{"formula": "IrNi3Se8", "case": "sheet", "xc": "hybrid DFT (HSE06)", "E_vac − EF [eV]": 5.67}
{"formula": "HfTaC2", "sg": "P4/nmm, #129", "xc": "r2SCAN-L", "calculated electronic band gap [eV]": 0.00}
{"formula": "(10-10)-oriented Pd6Ge2Sb surface", "sg": "P-62m, #189", "case": "film thickness 18.5 Å", "xc": "DFT (r2SCAN)", "electronic DOS in a window of about ±0.2 eV centered on the Fermi energy [states/eV per atom]": 0.211}
{"formula": "(0001)-oriented FeCuO3 surface", "sg": "R-3, #148", "case": "film thickness 18.2 Å", "xc": "DFT-PBEsol", "remark": "not the ground state", "magnetization M [μB per atom]": 0.57}
{"formula": "wolframite-type InTaO4", "case": "Pt_Ta center, 1-in-4 replacement", "xc": "hybrid DFT (HSE06)", "a-axis lattice constant [Å]": 4.805, "lattice constant b [Å]": 5.769, "length of lattice vector c [Å]": 5.203, "mean dopant-site bond length (CN = 6) [Å]": 1.973, "relative change in volume per atom [%]": -0.437}
{"formula": "minium (Pb3O4)", "case": "In_Pb center (6-fold site), 1-in-12 replacement", "xc": "hybrid DFT (HSE06)", "calculated width of the largest electronic gap close to EF [eV]": 2.025, "calculated E_gap (HOMO-LUMO) [eV]": 0.000, "measured": "undoped Pb3O4 (P42/mbc): band gap = 2.1 eV (diffuse reflectance spectroscopy)"}
{"formula": "(110)-oriented NbRh4Al5 surface", "sg": "P4/mmm, #123", "case": "film thickness 6.3 Å", "xc": "hybrid DFT (HSE06)", "E_vac − EF [eV]": 4.55}
{"formula": "VS", "sg": "P-6m2, #187", "case": "B_i× center, periodic cell with 36 atoms", "xc": "PBEsol+DMFT", "max. long-lived d moment (PM state) [μB]": 0.324, "largest instantaneous d-shell moment m_inst [μB]": 1.917}
{"formula": "W7Mo5", "sg": "Cmmm, #65", "xc": "r2SCAN-L", "electronic DOS in a window of about ±0.4 eV centered on the Fermi energy [states/eV per atom]": 0.549}
{"formula": "La2CuZnSi2", "sg": "P-6m2, #187", "case": "V_La× center, periodic cell with 24 atoms", "xc": "DFT (r2SCAN)", "average nearest-neighbor outward relaxation at the defect site [Å]": 0.009, "max. displacement of host atoms [Å]": 0.117}
{"formula": "Fe2Si", "sg": "P-3m1", "case": "(11-20) surface, 3.9 Å film", "xc": "PBEsol+SOC", "electronic DOS in a window of about ±0.2 eV centered on the Fermi energy [states/eV per atom]": 0.883, "largest on-site spin moment [μB]": 2.013, "maximum magnitude of the site-projected orbital moment [μB]": 0.043}
{"formula": "In2ZrTiF10", "sg": "Cm, #8", "xc": "DFT-PBEsol", "Ti–neighbour distance averaged over the 6 closest atoms [Å]": 1.885, "Zr–neighbour distance averaged over the 6 closest atoms [Å]": 2.018}
{"formula": "(10-10)-oriented Sc2Rh4ZnSn surface", "sg": "R-3m, #166", "case": "film thickness 6.4 Å", "xc": "vdW-DF", "E_vac − EF [eV]": 3.57}
{"formula": "Li5CrCl8", "sg": "Cmmm, #65", "xc": "MS1", "largest on-site spin moment [μB]": 2.905}
{"formula": "LaPdSi", "sg": "P6_3/mmc, #194", "xc": "DFT-PBEsol", "formation energy [eV/atom]": -0.92}
{"formula": "(110)-oriented ZrNH surface", "sg": "F-43m, #216", "case": "film thickness 8.8 Å", "xc": "HISS", "calculated electronic band gap [eV]": 2.78}